Simulation summary

At the DFT (r2SCAN) level, Ru-site Fe in RuTa3 in P4/mmm (1 in every 8 substituted) (remark: doubtful: it includes the strain energy of another functional's geometry) shows a substitution energy E_sub of 1.29 eV.

At the optPBE-vdW level, S substituting for N in Sr4N2HBr in R-3m (1 in 8) (remark: doubtful: it includes the strain energy of another functional's geometry) shows a substitution energy E_sub of -1.24 eV.

According to hybrid DFT (HSE06), a neutral As-on-Mg antisite defect (site 1 of 3) in CdMg3CsAs3 in Pmm2 (32-atom supercell) (remark: doubtful) has a calculated largest energy gap near the Fermi level of 0.385 eV.

At the hybrid DFT (HSE06) level, IrTa in I4_1/amd shows a density of states within about 0.2 eV of the Fermi energy of 0.385 states/eV per atom and an average band velocity magnitude at EF of 5.847 10⁵ m/s.

According to sX-LDA, ZnCd2S2Te (100) in Imm2 (4.1 Å slab) has a calculated lowest direct band-gap energy E_dir of 2.449 eV.

At the optPBE-vdW level, Sn2GaPd9 in P4/mmm shows a density of states within about 0.4 eV of the Fermi energy of 0.631 states/eV per atom.

According to revTPSS, a (110) film of AgBr (about 14 Å thick, with Na for the outermost Ag) has a calculated bandgap energy of 1.45 eV.

According to DFT (PBEsol), Co2Rh (100) in P4/nmm (3.9 Å slab) has an average nearest-neighbor distance ⟨dNN⟩ of 2.373 Å, a film thickness (nucleus to nucleus) of 2.487 Å and a closest atom–atom distance of 2.269 Å.

At the PET-OMat-S (machine-learned potential) level, SnCr4Nb4 in Imm2 shows a formation energy from the elements of 0.11 eV/atom.

At the DFT (PBEsol) level, N-site O in Co2BaN2 in I4/mcm (1 in every 12 substituted) shows a substitution energy E_sub of -1.18 eV.

According to r2SCAN+SOC, a neutral vacancy on the Sr sublattice in Ga3Pt4CaSr2 in P-4m2 (30-atom supercell) has a density of states within about 0.4 eV of the Fermi energy of 0.438 states/eV per atom.

At the DFT (PBEsol) level, RhMnTe (110) in F-43m (8.6 Å slab) shows an electron work function of 4.45 eV.